Relaxed structures from a DFT study of CH3CHCHC(CH3)O adsorbed on Al/Ru-terminated RuAl(110)

They can include metastable forms and reference structures, such as a clean host or a free molecule. Learned potentials proposed many of the starting structures, and made any amorphous part.

A slab (Al32C5H8ORu32), relaxed in rev-vdW-DF2 with the first 32 atoms held:
78
Lattice="10.3674 0 0 -3.4558 9.7744 0 0 0 22.5" pbc="T T F"
Ru 0.864 1.222 6
Al 3.456 1.222 6
Ru 6.048 1.222 6
Al 8.639 1.222 6
Al 0 3.665 6
Ru 2.592 3.665 6
Al 5.184 3.665 6
Ru 7.776 3.665 6
Ru -0.864 6.109 6
Al 1.728 6.109 6
Ru 4.32 6.109 6
Al 6.912 6.109 6
Al -1.728 8.553 6
Ru 0.864 8.553 6
Al 3.456 8.553 6
Ru 6.048 8.553 6
Al 0 0 8.116
Ru 2.592 0 8.116
Al 5.184 0 8.116
Ru 7.776 0 8.116
Ru -0.864 2.444 8.116
Al 1.728 2.444 8.116
Ru 4.32 2.444 8.116
Al 6.912 2.444 8.116
Al -1.728 4.887 8.116
Ru 0.864 4.887 8.116
Al 3.456 4.887 8.116
Ru 6.048 4.887 8.116
Ru -2.592 7.331 8.116
Al 0 7.331 8.116
Ru 2.592 7.331 8.116
Al 5.184 7.331 8.116
Ru 0.871 1.212 10.224
Al 3.463 1.214 10.221
Ru 6.053 1.225 10.209
Al 8.65 1.228 10.195
Al 0.005 3.672 10.205
Ru 2.596 3.663 10.214
Al 5.18 3.66 10.213
Ru 7.769 3.666 10.202
Ru -0.882 6.113 10.225
Al 1.719 6.101 10.215
Ru 4.312 6.098 10.2
Al 6.906 6.102 10.194
Al 3.458 8.543 10.195
Ru 0.868 8.557 10.201
Al -1.71 8.568 10.258
Ru 6.061 8.557 10.267
Al 5.163 0.008 12.316
Ru 7.713 0.053 12.26
Al 1.708 2.416 12.331
Ru 4.308 2.472 12.3
Al 6.878 2.495 12.343
Ru 9.474 2.462 12.287
Ru 0.86 4.862 12.314
Ru 6.023 4.926 12.283
Al 8.622 4.888 12.327
Al 0.057 7.32 12.287
Ru 2.613 7.339 12.297
Al 5.158 7.34 12.319
Al 10.334 0.051 12.386
Al 3.439 4.897 12.356
Ru -2.518 7.321 12.363
Ru 2.634 0.005 12.464
O 6.849 8.598 13.884
C -2.368 8.029 14.377
C -1.18 8.899 14.473
C 2.24 0.546 14.6
H 1.245 0.985 14.75
H -0.31 8.386 14.9
H 3.502 2.286 14.995
H 6.945 6.338 15.208
H 4.292 0.719 15.288
C 3.337 1.258 15.365
C 7.773 7.012 15.467
H -1.688 6.414 15.633
H 3.071 1.336 16.435
H 7.526 7.536 16.409

A slab (Al32C5H8ORu32), relaxed in rev-vdW-DF2 with the first 32 atoms held:
78
Lattice="10.3674 0 0 -3.4558 9.7744 0 0 0 22.5" pbc="T T F"
Ru 0.864 1.222 6
Al 3.456 1.222 6
Ru 6.048 1.222 6
Al 8.639 1.222 6
Al 0 3.665 6
Ru 2.592 3.665 6
Al 5.184 3.665 6
Ru 7.776 3.665 6
Ru -0.864 6.109 6
Al 1.728 6.109 6
Ru 4.32 6.109 6
Al 6.912 6.109 6
Al -1.728 8.553 6
Ru 0.864 8.553 6
Al 3.456 8.553 6
Ru 6.048 8.553 6
Al 0 0 8.116
Ru 2.592 0 8.116
Al 5.184 0 8.116
Ru 7.776 0 8.116
Ru -0.864 2.444 8.116
Al 1.728 2.444 8.116
Ru 4.32 2.444 8.116
Al 6.912 2.444 8.116
Al -1.728 4.887 8.116
Ru 0.864 4.887 8.116
Al 3.456 4.887 8.116
Ru 6.048 4.887 8.116
Ru -2.592 7.331 8.116
Al 0 7.331 8.116
Ru 2.592 7.331 8.116
Al 5.184 7.331 8.116
Ru 0.856 1.23 10.219
Al 3.454 1.215 10.194
Ru 6.035 1.23 10.221
Al 8.619 1.21 10.221
Al 0.001 3.669 10.208
Ru 2.596 3.657 10.201
Al 5.193 3.687 10.207
Ru 7.785 3.658 10.212
Ru -0.876 6.108 10.21
Al 1.717 6.083 10.183
Ru 4.303 6.124 10.225
Al 6.901 6.094 10.213
Al -1.719 8.554 10.192
Ru 6.059 8.558 10.206
Ru 0.885 8.536 10.262
Al 3.482 8.588 10.259
Ru 2.493 0.067 12.265
Al 5.135 0.057 12.349
Ru -0.863 2.447 12.289
Al 6.91 2.438 12.33
Ru 4.298 2.465 12.28
Ru 0.836 4.928 12.283
Al 3.437 4.884 12.321
Ru 6.042 4.873 12.326
Ru -2.535 7.323 12.283
Ru 2.689 7.309 12.339
Al 5.254 7.323 12.282
Al 6.858 9.754 12.343
Al 1.701 2.503 12.354
Al 8.629 4.874 12.356
Al 0.013 7.365 12.381
Ru 7.771 0.001 12.489
O 1.4 8.421 13.727
C 2.638 8.087 14.309
C 3.473 9.309 14.46
C 4.883 9.29 14.63
H 5.349 8.298 14.713
H 6.392 0.384 14.91
H 1.893 6.263 15.196
H 10.096 0.637 15.271
H 8.581 1.561 15.308
C 2.549 7.107 15.45
C 9.018 0.567 15.481
H 3.547 6.716 15.692
H 2.152 7.616 16.348
H 8.906 0.32 16.553

A slab (Al32C5H8ORu32), relaxed in rev-vdW-DF2 with the first 32 atoms held:
78
Lattice="10.3674 0 0 -3.4558 9.7744 0 0 0 22.5" pbc="T T F"
Ru 0.864 1.222 6
Al 3.456 1.222 6
Ru 6.048 1.222 6
Al 8.639 1.222 6
Al 0 3.665 6
Ru 2.592 3.665 6
Al 5.184 3.665 6
Ru 7.776 3.665 6
Ru -0.864 6.109 6
Al 1.728 6.109 6
Ru 4.32 6.109 6
Al 6.912 6.109 6
Al -1.728 8.553 6
Ru 0.864 8.553 6
Al 3.456 8.553 6
Ru 6.048 8.553 6
Al 0 0 8.116
Ru 2.592 0 8.116
Al 5.184 0 8.116
Ru 7.776 0 8.116
Ru -0.864 2.444 8.116
Al 1.728 2.444 8.116
Ru 4.32 2.444 8.116
Al 6.912 2.444 8.116
Al -1.728 4.887 8.116
Ru 0.864 4.887 8.116
Al 3.456 4.887 8.116
Ru 6.048 4.887 8.116
Ru -2.592 7.331 8.116
Al 0 7.331 8.116
Ru 2.592 7.331 8.116
Al 5.184 7.331 8.116
Ru 0.866 1.225 10.21
Al 3.45 1.194 10.246
Ru 6.04 1.218 10.215
Al 8.619 1.221 10.22
Al 0.014 3.67 10.186
Ru 2.606 3.654 10.21
Al 5.187 3.659 10.216
Ru 7.779 3.671 10.21
Ru -0.858 6.103 10.204
Al 1.741 6.096 10.223
Ru 4.321 6.099 10.193
Al 6.921 6.119 10.23
Al -1.734 8.546 10.201
Ru 0.867 8.543 10.211
Al 3.461 8.565 10.216
Ru 6.049 8.566 10.238
Al 5.153 0.001 12.322
Ru 7.731 0.017 12.338
Al 10.304 0.152 12.279
Al 1.739 2.394 12.325
Ru 4.304 2.447 12.306
Al 6.873 2.453 12.333
Ru 9.45 2.568 12.254
Ru 0.857 4.831 12.298
Ru 6.026 4.885 12.298
Al 8.591 4.991 12.336
Al 0.102 7.267 12.291
Ru 2.641 7.336 12.297
Al 5.227 7.305 12.277
Al 3.441 4.89 12.352
Ru -2.532 7.436 12.428
Ru -0.914 9.671 12.485
O 6.225 9.443 13.948
C 6.976 8.314 14.266
C -1.932 8.559 14.356
C 2.084 0.125 14.574
H 1.313 0.881 14.776
H -1.367 7.752 14.84
H 5.326 7.172 15.078
C 6.355 7.46 15.344
H 0.568 9.243 15.318
H 3.755 1.226 15.394
C 3.268 0.246 15.508
H 6.938 6.545 15.513
H 6.307 8.04 16.284
H 2.938 0.155 16.56

A slab (Al32C5H8ORu32), relaxed in rev-vdW-DF2 with the first 32 atoms held:
78
Lattice="10.3674 0 0 -3.4558 9.7744 0 0 0 22.5" pbc="T T F"
Ru 0.864 1.222 6
Al 3.456 1.222 6
Ru 6.048 1.222 6
Al 8.639 1.222 6
Al 0 3.665 6
Ru 2.592 3.665 6
Al 5.184 3.665 6
Ru 7.776 3.665 6
Ru -0.864 6.109 6
Al 1.728 6.109 6
Ru 4.32 6.109 6
Al 6.912 6.109 6
Al -1.728 8.553 6
Ru 0.864 8.553 6
Al 3.456 8.553 6
Ru 6.048 8.553 6
Al 0 0 8.116
Ru 2.592 0 8.116
Al 5.184 0 8.116
Ru 7.776 0 8.116
Ru -0.864 2.444 8.116
Al 1.728 2.444 8.116
Ru 4.32 2.444 8.116
Al 6.912 2.444 8.116
Al -1.728 4.887 8.116
Ru 0.864 4.887 8.116
Al 3.456 4.887 8.116
Ru 6.048 4.887 8.116
Ru -2.592 7.331 8.116
Al 0 7.331 8.116
Ru 2.592 7.331 8.116
Al 5.184 7.331 8.116
Ru 0.874 1.219 10.206
Al 3.45 1.214 10.226
Ru 6.062 1.233 10.189
Al 8.653 1.233 10.211
Al 0.002 3.658 10.187
Ru 2.588 3.67 10.22
Al 5.185 3.67 10.209
Ru 7.773 3.664 10.203
Ru -0.865 6.097 10.213
Ru 4.307 6.116 10.211
Al 6.899 6.103 10.201
Ru 0.856 8.541 10.239
Al 3.458 8.55 10.211
Al -1.728 8.565 10.22
Ru 6.051 8.558 10.206
Al 1.732 6.112 10.306
Al 5.229 0.013 12.261
Ru 7.8 0.023 12.281
Al -0.005 0.05 12.326
Al 1.773 2.387 12.305
Ru 4.357 2.441 12.291
Ru -0.821 2.508 12.293
Al 6.947 2.45 12.341
Al 3.475 4.873 12.297
Ru 6.043 4.886 12.304
Al 8.6 4.906 12.311
Al -0.064 7.255 12.291
Al 5.149 7.335 12.327
Ru 7.696 7.354 12.265
Ru -0.871 9.739 12.349
Ru 0.873 4.854 12.475
Ru 2.621 7.365 12.473
O 0.05 8.21 13.877
C 1.405 8.196 14.261
C 1.263 5.639 14.464
C 1.998 6.909 14.503
H 0.187 5.785 14.684
H 4.914 0.546 14.791
H 2.932 4.391 15.124
H 2.912 6.931 15.113
H 1.35 3.586 15.217
C 1.763 9.338 15.191
C 1.862 4.55 15.343
H 2.843 9.364 15.39
H 1.218 9.191 16.14
H 1.774 4.84 16.408

A slab (Al32C5H8ORu32), relaxed in rev-vdW-DF2 with the first 32 atoms held:
78
Lattice="10.3674 0 0 -3.4558 9.7744 0 0 0 22.5" pbc="T T F"
Ru 0.864 1.222 6
Al 3.456 1.222 6
Ru 6.048 1.222 6
Al 8.639 1.222 6
Al 0 3.665 6
Ru 2.592 3.665 6
Al 5.184 3.665 6
Ru 7.776 3.665 6
Ru -0.864 6.109 6
Al 1.728 6.109 6
Ru 4.32 6.109 6
Al 6.912 6.109 6
Al -1.728 8.553 6
Ru 0.864 8.553 6
Al 3.456 8.553 6
Ru 6.048 8.553 6
Al 0 0 8.116
Ru 2.592 0 8.116
Al 5.184 0 8.116
Ru 7.776 0 8.116
Ru -0.864 2.444 8.116
Al 1.728 2.444 8.116
Ru 4.32 2.444 8.116
Al 6.912 2.444 8.116
Al -1.728 4.887 8.116
Ru 0.864 4.887 8.116
Al 3.456 4.887 8.116
Ru 6.048 4.887 8.116
Ru -2.592 7.331 8.116
Al 0 7.331 8.116
Ru 2.592 7.331 8.116
Al 5.184 7.331 8.116
Ru 0.856 1.222 10.206
Al 3.459 1.22 10.211
Ru 6.044 1.202 10.182
Al 8.654 1.232 10.23
Ru 2.584 3.674 10.201
Al 5.182 3.671 10.224
Ru 7.786 3.675 10.242
Ru -0.862 6.11 10.21
Al 1.723 6.1 10.226
Ru 4.319 6.105 10.21
Al 6.902 6.106 10.209
Al 3.455 8.541 10.22
Al -1.72 8.56 10.196
Ru 0.868 8.55 10.213
Ru 6.048 8.554 10.208
Al -0.008 3.657 10.266
Al 1.785 2.386 12.249
Al 6.909 2.415 12.236
Al -0.008 0.035 12.336
Ru 7.769 0.009 12.289
Ru 4.343 2.428 12.297
Al 3.462 4.881 12.318
Ru 6.029 4.944 12.32
Al -1.722 4.954 12.315
Al -0.009 7.288 12.337
Ru 2.563 7.314 12.307
Al 5.132 7.357 12.333
Ru 7.731 7.4 12.254
Ru -0.849 9.736 12.298
Al 1.738 9.765 12.35
Ru 0.855 4.831 12.401
Ru -0.807 2.42 12.537
O 7.864 4.676 14.01
C 0.3 3.496 14.272
H 0.282 4.653 14.278
C 8.104 3.482 14.563
C -0.972 2.923 14.677
H 6.016 2.998 14.839
H 2.442 3.281 14.772
C 1.452 2.983 15.145
H 1.43 1.883 15.216
H 9.451 2.036 15.314
C 6.977 2.911 15.374
H 7.151 1.861 15.643
H 1.346 3.394 16.164
H 6.894 3.512 16.297
